| crystal | system | functional | remark | binding energy Eb of the ruthenium 3d5/2 level with respect to the Fermi energy after calibration to one experimental line [eV] | XPS chemical shift of Ru 3d5/2 from the substrate component [eV] |
|---|---|---|---|---|---|
| O-precovered Ru(0001) (0.25 ML, hcp sites, 2×2) | surface Ru atom (bonded to H and 9 Ru, and to Si of the adsorbate; 1.1 Å below the adsorbate-free surface's top heavy atom; one of 4 alike) beside reacted Si2H6 (split into 2 × SiH2 (on O and Ru) and 2 × H (on Ru)), adsorption density 0.99 nm⁻² | PBEsol ΔSCF on r2SCAN+rVV10 geometries | its lab check passed, but had no case like this; other products may be lower | 279.73 | -0.26 |